Computed values

Formula & System & Theory & Remark & IP (bulk VBM, average of both sides) [eV] \\
\hline
a free-standing (100) film of 6 cation layers cut from polar orthorhombic (Pca21) ZrO2 & polar axis c, with 1 HF taken up on each face per 26 Å² cell & HSE06 on r2SCAN+rVV10 geometries & this method missed its lab check; sensitive to the arrangement of H; the k-mesh can miss a band edge & 8.77 \\